Computed values

With DD-RSH-CAM, we obtain for Re_Ga in luzonite Ga₀.₇₅Al₀.₂₅As (ordered alloy) a nearest-neighbor Re-As distance (charge state -1) of 2.39 Å and a distance of the Re atom from the lattice site, charge -1 of 0.12 Å. Calculations on Re_Al in ordered AlSb₀.₇₅As₀.₂₅ (P4̄3m) (ordered alloy) with HSE06 hybrid DFT yield a nearest-neighbor Re-As distance (charge state 0) of 2.43 Å, a distance of the Re atom from the lattice site, charge 0 of 0.06 Å, a nearest-neighbor Re-As distance (charge state -1) of 2.53 Å and a distance of the Re atom from the lattice site, charge -1 of 0.14 Å.